- α-cristobalite SiO2(101) with 4.9 single silanols per nm², reaction O-H* + SiMe3(OMe) + H2O → O-SiMe3* + MeOH + H2O (first ligand exchange), 1.63 nm² cell: rev-vdW-DF2//r²SCAN+rVV10 (remark: r2SCAN+rVV10 missed its lab check on barriers) activation barrier (from the adsorbed state) 1.47 eV, transition-state energy (relative to the separated reactants) 0.01 eV, reverse barrier (from the adsorbed products) 1.42 eV
- otherwise clean Si(001)-2×1, reaction SnH2* → SnH* + H* (decomposition of an adsorbed fragment; the group's H moves to a surface Si atom that is bonded to its site) bridging neighbouring atoms of two dimers in one row (Si and Si), 2.36 nm² cell: rev-vdW-DF2//r²SCAN+rVV10 (remark: r2SCAN+rVV10 missed its lab check on barriers; a state with two lone dangling bonds may have a lower, spin-polarized form) activation barrier 0.30 eV, reverse barrier 0.97 eV
- Si0.5Ge0.5(100)(2×1) with one Cl per dimer atom, etch step (*Si)SiCl3 + *Ge-Cl → *Si-*Ge + SiCl4(g), where the two that stay were already bonded before the step (SiCl4 leaving, with a neighbour's Cl; once the site has reacted with 2 HCl), 1.22 nm² surface cell: HSE06-D3(BJ)//r²SCAN+rVV10 (remark: r2SCAN+rVV10 missed its lab check on barriers; includes the strain of a crowded layer; one random arrangement of the alloy) activation barrier 1.32 eV, reverse barrier (from the adsorbed products) 0.94 eV